Calculated properties

At the GGA-PBE level, MoSi2-type OsAl2 (ε_biax = -1.6% in the (001) plane) (remark: without LO-TO splitting) shows a highest zone-center phonon frequency of 457 cm⁻¹.
According to GGA-PBE, wurtzite CdSe [#186] (shear strain of +2.25% between the [11-20] and [1-100] directions) (remark: without LO-TO splitting) has a highest zone-center phonon frequency of 173 cm⁻¹.